Compound; Space group; System; Method; Remark; Result
an O vacancy near the interface of amorphous HfO2 on amorphous InGaZn4O7; -; 0.9 Å into the amorphous InGaZn4O7 from interface 2; HSE; "one site in one model; the glass itself may hold the carrier; this method missed its lab check"; +1/0 CTL referenced to the VBM of amorphous InGaZn4O7 1.71 eV
beta-Si3N4; -; complex formed by a phosphorus atom occupying a silicon lattice site and a carbon atom occupying a silicon lattice site, charge +1, atom: N with 1 P at 1.55 Å and 1 Si at 1.67 Å, 1.5 Å from the defect; r2SCAN ΔSCF; such values missed their lab check; "N 1s core-level shift relative to the same site in the perfect crystal -0.70 eV; N 1s binding energy minus its site-averaged value in the defect-free lattice -1.00 eV; N 1s initial-state CLS vs. the equivalent site in defect-free bulk -0.59 eV; screening contribution to the N 1s binding-energy shift with respect to the corresponding site in the pristine crystal -0.11 eV"
the Σ67 (337)[1-10] symmetric tilt grain boundary in fcc Cu; -; -; r²SCAN; "a lower structure may exist; may depend on the cell's size"; distance from the centre of the largest interstitial void to the nearest atomic nucleus 1.92 Å
4H-SiC; P63mc; complex formed by a carbon self-interstitial and a scandium atom occupying a silicon lattice site, 4H polytype, charge -2, Cs symmetry, local vibrational mode: the 2nd highest of 3, mainly a stretch of Si-C; RPBE at r2SCAN's lattice; -; vibrational frequency in the harmonic approximation 1019 cm-1
the reaction MoO2Br2* → MoO2Br* + Br* on Mo/N-terminated β-Mo2N(001); -; -; optB88-vdW//rev-vdW-DF2; this method puts whole depositions too far uphill; surface reaction energy ΔE, each adsorbate in its own cell 0.11 eV
Ga1 Ir1 Li2; F-43m; r2SCAN-relaxed structure; r²SCAN; -; Fermi velocity averaged over the Fermi surface 9.32 ×10⁵ m/s
zinc-blende BP; F-43m; C on B's site, neutral, 1 unpaired electron; HSE; from a small supercell, whose images affect the defect strongly; C self-force constant (same in all directions) 19.3 eV/Å²
layered hexagonal (held flat) AlN with Zn on 18.8% of the cation sites and compensating vacancies on 6.25% of the N sites; -; stress-free, one quasi-random Al39Zn9N45 cell; r2SCAN+rVV10; the same calculation in HSE06 missed its lab check; calculated Eg (counting any defect levels) 0.80 eV
a-InGaZnO4 (cooling rate 270 K/ps); -; O atom (bonded to 3 Ga at 1.83 to 1.95 Å), pristine, quenched model 5; LAK on r2SCAN geometries; "such values missed their lab check; a learned potential made the glass"; ¹⁷O quadrupole coupling C_Q (eQV_zz/h) 3.42 MHz
H2S adsorbed on fluorinated MgO(111), with 13.1 bridging F per nm²; -; molecular adsorption, coverage 1.09 nm⁻²; r2SCAN+rVV10; -; "adsorbate charge state from Bader charge analysis (net charge, electron gain negative) 0.01 e; adsorption-induced change in vacuum level, ΔE_vac -0.08 eV"
substitutional C at the Si site near the interface between SiO2 and the polar faces of 4H-SiC; -; 1.4 Å beneath the SiO2-covered (000-1) C face of 4H-SiC, interface 2, site coordinated to 4 C; r²SCAN; "one site in one model; one charge is only metastable; includes a wider rearrangement of the stack; the same calculation in HSE06 missed its lab check"; "ε(0/-2) − E_VBM, 4H-SiC 2.94 eV; ε(-1/-2) − E_VBM, 4H-SiC 2.89 eV"
Si; -; arsenic-vacancy complex, charge 0, spin 1/2, about Cs symmetry, nucleus: Si with 4 Si at 2.34 to 2.38 Å, 5.91 Å from the atom with the most spin, mean of 2 alike; r2SCAN on HSE06 geometries; the isotropic part lacks core polarization; "isotropic HFCC of ²⁹Si -19.7 MHz; ²⁹Si anisotropic hyperfine parameter b (with A∥ = a + 2b) -3.35 MHz"
Ta; Im-3m; hydrogen in an interstitial position; RPBE; not checked against measurements; formation energy relative to the most stable H site 0.00 eV
pre-reaction complex of the gas-phase protolysis NbI5 + HCOOH → Nb(HCOO)I4 + HI; -; spin-zero state; ωB97X-D3(BJ); -; "hydrogen–iodine distance for the bond that the reaction forms 2.44 Å; H-I Mayer bond order (bond formed by the reaction) 0.14"
ruthenium vacancy defect at the (210)-oriented surface of CsCl-type RuAl terminated by aluminum atoms; -; most stable termination, unreconstructed; GGA-PBEsol; "not checked against measurements; uses lower magnetic states in which it wasn't relaxed"; E_f^eff at 300 °C (relative to stoichiometric bulk) 0.50 eV
Al1 Mo3; Pm-3n; silicon atom occupying an aluminum lattice site; LAK + defect scattering theory; not checked against measurements; residual resistivity increase per at.% of defects, dilute limit 1.58 μΩ cm per at.%
pair of neutral Ne and Cs atoms in vacuum; -; head-on impact, CM-frame energies, lowest electronic state obtained; scalar-relativistic r2SCAN; "not checked against measurements; the basis may hold a barely bound electron too tightly"; internuclear separation at closest approach for E = 3000 eV 0.339 Å
K2 Mg5 Sn3; I4/mmm; r2SCAN-relaxed structure; r2SCAN + spin-orbit coupling + Boltzmann transport with a constant mean free path; "the same calculation in r2SCAN missed its lab check; so anisotropic that a polycrystal's value can lie far from the mean"; "apparent carrier concentration from the magnitude of the mean Hall coefficient at 295 K 0.150 ×10²² cm⁻³; Hall mobility per nm of mean free path at 295 K 3.76 cm²/(V s)"
CF3 over Ir(111) partly covered by a (2×2) O adlayer of one-quarter monolayer in fcc threefold hollows; -; molecular adsorption, coverage 0.98 nm⁻²; r2SCAN+rVV10; a bond of the surface opens; "deformation energy of the surface 2.35 eV; adsorbate contribution to the deformation energy 0.60 eV; adsorbate-slab interaction energy, excluding deformation energies -5.51 eV; E_ads,nl (nonlocal dispersion part of the adsorption energy) -0.27 eV; change in zero-point energy upon adsorption 0.06 eV; highest normal-mode wavenumber of the adsorbate in the harmonic approximation 1361 cm-1"
RhF* → Rh* + F* on Si-precovered Rh(111) (15.9 Si/nm²); -; surface cell area 1.01 nm²; RPBE//rev-vdW-DF2; -; "reaction barrier measured from the adsorbed reactant 0.27 eV; reverse activation barrier from the separately adsorbed products 0.85 eV; ΔΔE_TS (covered − clean, each vs. gas phase) -2.19 eV"
cation-codoped polar orthorhombic HfO2 containing Gd (6.25% of cation sites) and Ta (6.25% of cation sites); -; σ = 0, single SQS configuration, Hf28Gd2Ta2O64; r2SCAN+rVV10; -; "tr(ε^S)/3 (static, relative) 21.9; static dielectric constant along the long a axis at fixed strain 19.4; low-frequency dielectric constant along [010], clamped cell 24.0; ε33^S (static, polar axis c) 22.2"
the gas-phase reaction ReCp(CO)2(OH2) → ReCp(CO)(OH2) + CO; -; -; ωB97M(2)//PBE0-D3(BJ); not checked against measurements; DH_298 (bond dissociation enthalpy) 257.7 kJ mol⁻¹
gas-phase reaction Ni(tmeda)Cl2 → NiCl2 + tmeda; -; tmeda: tetramethylethylenediamine; a collision-limit estimate on CCSD(T)//PBE0-D3(BJ) with Lindemann falloff; "not checked against measurements; the program warned about an electronic state"; log10(k_max / s⁻¹) at 300 °C in 100 Pa N2, with k_max an upper bound on the rate constant -6.0
interstitial H in amorphous In-Zn-O with an In/Zn atomic ratio of 2/1; -; site-averaged value; HSE; "a learned potential made the glass; not checked against measurements; in r2SCAN it would probably ionise first at some sites; a larger cell would probably lower r2SCAN's barrier at some sites"; Ea,min of a single metal-to-metal H hop, q = -1 0.98 eV